{"formula": "amorphous Ga2O3", "case": "Ga atom (with a share of the trapped electrons; neighbours O at 1.89, 1.92 and 2.08 Å; nearest metal Ga at 2.54 Å; 1.28 Å from the defect) at an O vacancy holding one H (charge -1; as H on metal; the missing O was bonded to 3 Ga; nearest metals Ga at 1.3 Å, Ga at 1.6 Å, Ga at 2.6 Å, Ga at 3.5 Å and Ga at 3.5 Å)", "xc": "r2SCAN ΔSCF", "remark": "not checked against measurements; a learned potential made the glass; metals trap two of the electrons, and in HSE06 such forms are almost never as stable as charge +1; without the cell's charged background, about 0.2 eV higher per unit of positive charge", "Ga 2p core-level shift (CLS) from the mean Ga binding energy in the pristine film [eV]": -0.40}
{"formula": "anti-CdI2-type Ti2O", "sg": "P-3m1", "case": "r2SCAN structure", "xc": "LAK + Boltzmann transport with a constant relaxation time", "remark": "the same calculation in r2SCAN missed its lab check on Hall coefficients for a constant mean free path; a component's sign depends on the scattering that is assumed", "ordinary Hall coefficient R_0 at 295 K in a weak field parallel to a (negative for electron-like carriers) [×10⁻¹⁰ m³/C]": -4.05, "low-field ordinary R_H (295 K, H ∥ c) [×10⁻¹⁰ m³/C]": -1.74, "295 K ordinary Hall coeff. (low field, avg. over directions, − for electrons, + for holes) [×10⁻¹⁰ m³/C]": -3.28}
{"formula": "electron-induced breakup of a free CH2ClCH2Cl molecule into structurally rearranged CH2ClCH2⁺, a neutral chlorine atom and 2 outgoing electrons", "case": "parent molecule: 1,2-dichloroethane", "xc": "B2GP-PLYP-D3(BJ)//ωB97X-D3(BJ)", "remark": "this method's mean absolute error is over its lab check's limit", "thermochemical onset at 0 K [eV]": 11.08}
{"formula": "amorphous ZrO2 on amorphous Al2O3", "case": "Al atom (bonded to 3 O at 1.79 to 1.84 Å and 1 Al at 2.62 Å; 1.5 Å from the defect's centre; 4.7 Å into the amorphous Al2O3 from the interface) at an O vacancy (charge 0; 5.2 Å into the amorphous Al2O3 from the interface) in a stack", "xc": "HSE06 ΔSCF", "remark": "atoms' shifts narrowly missed their lab check; one small model of the interface; the frozen core made Al's shifts 12% off in test molecules", "Al 2p chemical shift from the average binding energy in the bulk-like region of the amorphous Al2O3 in the absence of the defect [eV]": -1.25}
{"formula": "hydroxylated monoclinic HfO2(-111), with 2.3 terminal OH, 2.3 bridging OH and 2.3 H2O per nm²", "case": "C atom (in CHO2; bonded to H and 2 O) of reacted HCOOH (split into CHO2 (on Hf) and H (on O)), coverage 0.76 per nm²", "xc": "HSE06 ΔSCF on r2SCAN+rVV10 geometries", "remark": "not checked against measurements; other products may be lower; less sure, as electrons probably drifted into a level that the hole pulls down", "C 1s XPS chemical shift with respect to C bound to H and 2 O in gas-phase HCOOH [eV]": -2.11}
{"formula": "4H-silicon carbide", "case": "Ga-for-Si substitution next to a C vacancy defect, Si at the h site, C at the k site, total moment 1 μB for q = 0 and 0 μB for q = -1, metastable geometry for q = 0", "xc": "DFT (r2SCAN)", "remark": "a lower electronic state was found; such energies were too low in their lab check", "vertical optical transition energy for electron ionization at q = -1 [eV]": 1.12, "vertical transition energy for radiative hole capture, initial charge state -1 [eV]": 1.49}
{"formula": "the gas-phase dissociative ionization e⁻ + 4-NCC6H4NH2 → C7H5N2 (SMILES N#Cc1ccc([NH])cc1) + H⁺ + 2 e⁻", "case": "parent molecule: 4-aminobenzonitrile", "xc": "CCSD(T)//ωB97X-D3(BJ)", "thermochemical onset at 0 K [eV]": 17.57}
{"formula": "amorphous InGaZnO4 (cooled at 3 K/ps)", "case": "O atom (bonded to 1 In, 2 Ga and 1 Zn; 2.71 Å from the defect) at an O vacancy holding one H (charge -1; as H on metal; the missing O was bonded to 1 In, 1 Ga and 1 Zn; nearest metals In at 1.7 Å, Ga at 1.8 Å, Zn at 2.1 Å, Zn at 2.8 Å and Ga at 3.1 Å)", "xc": "DFT (r2SCAN)", "remark": "not checked against measurements; a learned potential made the glass; metals trap two of the electrons, and in HSE06 such forms are almost never as stable as charge +1; without the cell's charged background, about 0.2 eV higher per unit of positive charge; with the core hole its sign may differ", "initial-state chemical shift of the O 1s binding energy from its mean in the defect-free film [eV]": 0.25, "O 1s binding energy shift in the initial-state approximation, relative to the same atom without the defect [eV]": -0.04}
{"formula": "CH2CH(CH2)O* → CH2CHCH2* + O* on Ir(111)", "xc": "r2SCAN+rVV10//rev-vdW-DF2", "remark": "not checked against measurements", "surface reaction energy ΔE, each adsorbate in its own cell [eV]": -0.48}
{"formula": "ClF3/O-terminated TiN(111), the O filling every site of the would-be next N layer", "case": "molecular adsorbate, areal density 1.08 nm⁻²", "xc": "vdW-DF2", "remark": "not checked against measurements; an idealized termination; at best metastable, as a reacted form is lower in r2SCAN+rVV10", "E_slab+ads − E_slab − E_ads,free [eV]": -0.43}
{"formula": "elementary step Si2H6* → SiH3SiH2* + H* on F-covered Mo(110) with 10.7 preadsorbed F atoms per nm²", "case": "simulation cell of 1.12 nm² in the surface plane", "xc": "harmonic transition-state theory on rev-vdW-DF2", "remark": "this method missed its lab check on clean surfaces' barriers; the layer has a lower arrangement that the search missed; any barrier to entering the layer is left out", "log10 γ (reaction probability per gas-phase collision with the surface, no blocking by the layer, 300 °C)": -0.1}
{"formula": "P substituting for Si at the Σ11 (113)[1-10] symmetric tilt grain boundary in fluorite CoSi2", "case": "GB solute coverage = 1.07 atoms nm⁻²", "xc": "DFT (r2SCAN)", "remark": "not checked against measurements", "segregation energy at the most favourable site relative to the corresponding bulk CoSi2 site, negative if bound [eV]": -0.26}
{"formula": "Si", "sg": "Fd-3m", "case": "interstitial Li at the intrinsic stacking fault on (111), charge +1", "xc": "r2SCAN (VASP)", "lithium Bader net charge at the most energetically favourable site within the fault [e]": 0.9, "minimum Li–Si separation for the most stable site within the fault [Å]": 2.576, "net atomic charge of Li from Bader analysis, far from the fault [e]": 0.8, "shortest Li–Si bond length far from the fault [Å]": 2.432}
{"formula": "elementary step RuCl2(CO)2* → RuCl2(CO)* + CO* on Ru(0001) at an Cl precoverage of 5.9 nm⁻²", "case": "simulation cell of 1.02 nm² in the surface plane", "xc": "r2SCAN+rVV10//rev-vdW-DF2", "remark": "the same calculation in rev-vdW-DF2 missed its lab check on clean surfaces' barriers; an adsorbed state may be short-lived; the barrier may be too high, as the path starts above the reactants' lowest state; the saddle has no imaginary mode on a rigid slab; the barrier may be too low, as DFT didn't follow the whole path; an earlier saddle may be higher", "E_TS − E(separately adsorbed products) [eV]": 1.52}
{"formula": "the gas-phase reaction ZnCl(OiPr) → ZnHCl + Me2CO", "xc": "r2SCAN-D4//PBE0-D3(BJ)", "remark": "not checked against measurements", "molar enthalpy of reaction, Δ_rH_m, at 298 K [kJ mol⁻¹]": 69.8}
{"formula": "protolytic elimination of HF from AlF3 + HCl to form AlClF2 in the gas phase", "xc": "transition-state theory with Eckart tunneling on ωB97M-V//ωB97X-D3(BJ)", "remark": "this method missed its lab check on rates; in ωB97M-V at 300 °C it's limited by the products' separation, so only an upper bound; overstated, as the saddle lies below the reactants", "base-10 logarithm of the limiting high-pressure rate constant k_∞ in cm³ molecule⁻¹ s⁻¹ at 100 °C": -12.2, "base-10 logarithm of the limiting high-pressure rate constant k_∞ in cm³ molecule⁻¹ s⁻¹ at 200 °C": -11.5, "base-10 logarithm of the limiting high-pressure rate constant k_∞ in cm³ molecule⁻¹ s⁻¹ at 300 °C": -11.2, "base-10 logarithm of the limiting high-pressure rate constant k_∞ in cm³ molecule⁻¹ s⁻¹ at 400 °C": -11.2}